Task: estimate the HSE06 hybrid DFT result for ordered Al₀.₂₅Ga₀.₇₅P₀.₂₅As₀.₂₅Sb₀.₅ in No. 6.
Answer: calculated band gap 0.82 eV

When TiN (phase not stated) is measured, the band gap is 0 eV (metallic, no gap).
Task: estimate the DFT-LDA result for titanium(III) nitride in No. 221.
Answer: calculated band gap 0.00 eV

Q: What does LDA (VWN) give for In4SeS3 in Cm (+1% biaxial strain in the (100) plane)?
A: The calculated band gap is 0.27 eV.

Q: What does HSE06 hybrid DFT give for ordered In₀.₂₅Ga₀.₇₅P₀.₅Sb₀.₅ in No. 115 (at the lattice parameters of InGa₃P₂As₂)?
A: The calculated band gap is 0.65 eV.